First-principles data

With PBEsol, we obtain for Co substituting for Cu in MgCu2SiSe4 (Pmn21) (1 in 8) a net μ$_{spin}$ per cell of 2 μB and a largest atomic spin magnetic moment of 1.643 μB.
With PBEsol, we obtain for the (110) surface of La2FeGe4 (Amm2) (7.6 Å film) (remark: doubtful) a surface energy σ of 1.21 J m⁻².
Calculations on As substituting for P (site 2 of 3) in Cu4P3Se4 (P-1) (1 in 12) with HSE06 yield a computed largest energy gap near the Fermi level of 1.660 eV and a computed energy gap between occupied and unoccupied states of 1.660 eV.
With r2SCAN+SOC, we obtain for Ti$_4$TaRu(110) (C2/m, no. 12) (11.6 Å slab) a work function of 3.42 eV.
With HSE06, we obtain for MnP-type vanadium monosulfide(010) (4.7 Å slab) (remark: doubtful) a computed electronic band gap of 0.21 eV.
Calculations on Nb substituting for Ta (next to 7 Al, 5 Cu, 1 Ta and 3 W) in Ta3WCu4Al4 (Cm) (1 in 9) with r2SCAN yield a mean density of states in a window of roughly ±0.4 eV centred on E$_F$ of 0.384 states/eV per atom.
Calculations on In substituting for Hg (site 1 of 2) in CuHg2GaS4 (I-4) (1 in 8) with PBEsol yield a substitutional energy of -0.09 eV.
With HSE06, we obtain for Pb$_7$S$_6$Te (R-3m, no. 166) a computed largest energy gap near the Fermi level of 0.853 eV and a computed energy gap between occupied and unoccupied states of 0.853 eV.
With PBEsol, we obtain for Na$_4$AlGaF$_{10}$ (C2/m, no. 12) (remark: doubtful: it relaxed to a cell whose proportions differ from the given one's by over 8%) a hole eff. mass (directional harmonic avg.) of 3.852 m₀ and an energy of mixing ΔE$_{mix}$ (reference states: Na$_2$AlF$_5$ and Na$_2$GaF$_5$, both in space group Immm) of 0.524 meV per atom.
With PBEsol, we obtain for Na substituting for Zr (7-fold site) in Zr5InPb3 (P63/mcm) (1 in 20) a mean density of states in a window of roughly ±0.4 eV centred on E$_F$ of 0.714 states/eV per atom.
With r2SCAN+rVV10, we obtain for a neutral cobalt-on-vanadium antisite in CaCo$_3$V$_4$O$_{12}$ (Im-3, no. 204) (40-site supercell, all Δμ = 0 relative to the elemental phases) (remark: doubtful: the run may have ended in a false, metastable or unconverged electronic or spin state) an E$_{form}$ of 4.23 eV.
With PBEsol+D3(BJ), we obtain for Ba$_2$ZnIn (Fm-3m, no. 225) (remark: doubtful: it includes the strain energy of another functional's geometry) a heat of formation of -0.23 eV per atom.
Calculations on the (101) surface of Ga2Te5 (I4/m) (20.6 Å film) with PBEsol yield an E$_{vac}$ − E$_{VBM}$ of 5.07 eV.
With r2SCAN, we obtain for Rb5CuBi2 (R-3m) a computed electronic band gap of 0.63 eV.
With r2SCAN+SOC, we obtain for Mg$_3$Ag$_2$Ga$_9$(010) (C2/m, no. 12) (9.6 Å slab) (remark: doubtful) a mean density of states in a window of roughly ±0.2 eV centred on E$_F$ of 0.375 states/eV per atom.
As measured, InSn (phase not stated) has a band gap of 0 eV (a metal, no gap). Calculations on InSn (Pmmn) with HISS yield a computed electronic band gap of 0.00 eV.